First-principles data

At the HSE06 hybrid DFT level, rhombohedral LiNbWO6 in R3, #146 shows an ε_s of 36.
At the r2SCAN+rVV10 level, orthorhombic KSrAs in Pnma, #62 shows an energy relative to competing phases of -52 meV atom⁻¹.
At the r2SCAN, at 0 K, by one route level, monoclinic K2CdI4 in P2_1, #4 shows a spontaneous polarization P_s of 6.4 μC/cm².
At the HSE06 hybrid DFT level, rhombohedral NaBiTeS in R3m, #160 shows a theoretical bandgap of 2.0 eV.
According to r2SCAN+rVV10, trigonal NaAu3S2 in P-3m1, #164 has a mass density of 7.76 g/cm3 and an E_coh per atom of 3.40 eV/atom.
According to r2SCAN+rVV10, orthorhombic HgICl in I2_12_12_1, #24 has a magnetic moment of 0.0 μB/atom.
According to r2SCAN meta-GGA, tetragonal Cu2HgZrSe4 in I-42m, #121 has a smallest principal effective mass of holes of 1.49 m_0, a largest principal effective mass of holes of 2.24 m_0, a hole DOS mass of 3.23 m_0, a separation ΔE between the top valence band and the next lower band at the hole band edge of 0.00 eV, a minimum VB1–VB2 splitting over states near the VBM of 0.00 eV and an energy separation between the VBM and the opposite-spin valence band edge of 0.00 eV.
At the rev-vdW-DF2 level, MgMoTe2Br2 in P3m1 shows a mass density of 5.65 g/cm3 and an energy relative to competing phases of 39 meV atom⁻¹.
According to r2SCAN meta-GGA, trigonal Sn2Sb12P7 in P-3, #147 has a spectral bandwidth of optical hyperbolicity of 0.00 eV, a CIELAB chroma C*_ab of 0.00, a L* of 84, an a* (+ red, − green) of 0.00, a CIELAB b* of 0.00 and a minimum ħω_p over polarizations of 2.75 eV.
According to HSE06 hybrid DFT, trigonal Ga3AsO6 in P-3, #147 has a theoretical E_g^dir of 4.59 eV.
According to r2SCAN meta-GGA, tetragonal Ca2CuH5 in I4mm, #107 has a mass density of 2.91 g/cm3, an energy relative to competing phases of 35 meV atom⁻¹, an E_coh per atom of 2.94 eV/atom and a DOS at the Fermi level of 0.06 per eV per atom.
According to r2SCAN meta-GGA, CsAgPb3 in I4mm has an E_form of -0.2 eV/atom.
According to phonons alone in PBEsol, at 300 K, hexagonal W2SiP in P-6m2, #187 has an electron mean free path λ (300 K) of 7.9 nm.
According to r2SCAN meta-GGA, tetragonal CsAu2GaAl in P4/nmm, #129 has a theoretical bandgap of 0.0 eV.
According to r2SCAN+rVV10, Ra2AsCl in R-3m has a mass density of 5.95 g/cm3, an energy relative to competing phases of -13 meV atom⁻¹ and an E_coh per atom of 3.83 eV/atom.
According to HSE06 hybrid DFT, monoclinic CsPdSe2 in C2/m, #12 has a theoretical E_g^dir of 1.74 eV.